DFT results

r²SCAN+rVV10 predicts that Lu$_2$SeS$_2$ in C2/c, monoclinic has a formation energy from the elements of -2.2 eV/atom.
HSE06 hybrid DFT gives PdHf$_7$O$_{16}$ in P1, triclinic a calculated VBM–CBM gap of 3.2 eV.
r²SCAN+rVV10 gives a LaZn$_3$P$_3$(21$\bar{3}$0) slab in P6$_3$/mmc, hexagonal a surface formation energy of 0.9 J m-2.
r²SCAN+rVV10 gives a LiMg$_2$Hg$_2$AlS$_6$(110) slab in P1, triclinic a surface formation energy of 0.5 J m-2.
DFT (PBEsol) gives a Nb$_5$O$_4$(110) slab in I4/m, tetragonal a surface formation energy of 0.9 J m-2.
r2SCAN meta-GGA gives Pb$_5$Hf$_4$ZrO$_{15}$ in R3c, rhombohedral a mean atomic volume of 14 Å3/atom.
r2SCAN meta-GGA predicts that Sr$_2$YW$_2$N$_6$ in I4/mmm, tetragonal has a formation energy from the elements of -1.2 eV/atom.
r2SCAN meta-GGA predicts that NbRuSi$_2$ in Pnma, orthorhombic (elements: metals) has a lowest energy change on exchanging the positions of two dissimilar atoms of 2.47 eV.